Calculated properties

antipolar orthorhombic (Pbca) HfO2 with Ta on 12.5% of the cation sites and N on 6.25% of the anion sites, stress-free, one quasi-random Hf28Ta4O60N4 cell | r2SCAN (remark: not checked against measurements) | pseudocubic lattice parameter, shortest axis 4.989 Å | bpc (apc ≤ bpc ≤ cpc) 5.056 Å | longest pseudocubic axis 5.215 Å
Ga-Nb co-doped m-ZrO2 (P21/c), 3.12 cat% Ga and 3.12 cat% Nb, fully relaxed, single Zr30GaNbO64 SQS | PBEsol (remark: not checked against measurements) | pseudocubic lattice parameter, shortest axis 5.115 Å | bpc (apc ≤ bpc ≤ cpc) 5.189 Å | longest pseudocubic axis 5.296 Å
Sr-doped monoclinic ZrO2 (P21/c) with Sr on 3.12% of cation sites and charge-compensating vacancies on 1.56% of O sites, on a (001) polar-phase template at -1% epitaxial strain, in its own energetically favored orientation, one Zr31SrO63 quasirandom configuration | r2SCAN (remark: not checked against measurements) | pseudocubic lattice parameter, shortest axis 5.027 Å | bpc (apc ≤ bpc ≤ cpc) 5.244 Å | longest pseudocubic axis 5.364 Å
Ba-doped monoclinic Hf0.5Zr0.5O2 (P21/c) with Ba on 3.12% of cation sites and charge-compensating vacancies on 1.56% of O sites, fully relaxed, single Zr16Hf15BaO63 SQS | HSE06 (remark: not checked against measurements) | pseudocubic lattice parameter, shortest axis 5.143 Å | bpc (apc ≤ bpc ≤ cpc) 5.215 Å | longest pseudocubic axis 5.321 Å
tetragonal (P42/nmc) ZrO2 with Gd on 12.5% of the cation sites and compensating vacancies on 3.12% of the O sites, clamped to the polar phase's (111) plane at -2% biaxial strain, in its own lowest orientation, one quasi-random Zr28Gd4O62 cell | r2SCAN+rVV10 (remark: not checked against measurements; the tetragonal cell is distorted, and is tetragonal only on average) | pseudocubic lattice parameter, shortest axis 5.125 Å | bpc (apc ≤ bpc ≤ cpc) 5.142 Å | longest pseudocubic axis 5.144 Å
P42/nmc tetragonal HfO2 containing 3.12% gadolinium and 3.12% tantalum on the metal sites, fully relaxed, single Hf30GdTaO64 SQS | r2SCAN (remark: not checked against measurements; the tetragonal cell has distorted in this method) | pseudocubic lattice parameter, shortest axis 5.074 Å | bpc (apc ≤ bpc ≤ cpc) 5.082 Å | longest pseudocubic axis 5.217 Å
Sc-doped antipolar orthorhombic Pbca ZrO2 with 6.25% Sc on the cation sites and 1.56% charge-compensating O vacancies on the O sites, on a (111) polar-phase template at -3% epitaxial strain, in its own energetically favored orientation, one Zr30Sc2O63 quasirandom configuration | PBEsol (remark: not checked against measurements) | pseudocubic lattice parameter, shortest axis 4.980 Å | bpc (apc ≤ bpc ≤ cpc) 5.029 Å | longest pseudocubic axis 5.179 Å
tetragonal (P42/nmc) Hf0.5Zr0.5O2 doped with 6.25 at.% Ce (cation basis), on a (001) polar-phase template at -2% epitaxial strain, in its own energetically favored orientation, one Hf15Zr15Ce2O64 quasirandom configuration | r2SCAN+rVV10 (remark: not checked against measurements) | pseudocubic lattice parameter, shortest axis 4.965 Å | bpc (apc ≤ bpc ≤ cpc) 5.131 Å | longest pseudocubic axis 5.165 Å
tetragonal Hf0.5Zr0.5O2 in P42/nmc with Al at 3.12% and Y at 3.12% of the cation sites and O vacancies at 1.56% of the O sites for charge neutrality, fully relaxed, single Hf15Zr15AlYO63 SQS | PBEsol (remark: not checked against measurements) | pseudocubic lattice parameter, shortest axis 5.066 Å | bpc (apc ≤ bpc ≤ cpc) 5.067 Å | longest pseudocubic axis 5.167 Å
tetragonal (P42/nmc) ZrO2 with Gd on 3.12% of the cation sites and Ta on 3.12% of the cation sites, stress-free, one quasi-random Zr30GdTaO64 cell | LDA (remark: not checked against measurements) | pseudocubic lattice parameter, shortest axis 5.036 Å | bpc (apc ≤ bpc ≤ cpc) 5.043 Å | longest pseudocubic axis 5.116 Å
Pca2₁ ZrO2, in-plane lattice fixed to the polar phase's (001) plane at -3% biaxial strain, most stable orientation of this phase | LDA (remark: not checked against measurements) | pseudocubic lattice parameter, shortest axis 4.866 Å | bpc (apc ≤ bpc ≤ cpc) 5.057 Å | longest pseudocubic axis 5.272 Å
tetragonal (P42/nmc) Hf0.5Zr0.5O2 doped with 18.8 at.% Si (cation basis), fully relaxed, single Hf13Zr13Si6O64 SQS | r2SCAN+rVV10 (remark: not checked against measurements; the tetragonal cell is distorted, and is tetragonal only on average) | pseudocubic lattice parameter, shortest axis 4.971 Å | bpc (apc ≤ bpc ≤ cpc) 5.015 Å | longest pseudocubic axis 5.241 Å